Within DFT (r2SCAN), K2NbO3(OH) (Pm) is found to have a net moment of 0.00 μB/atom.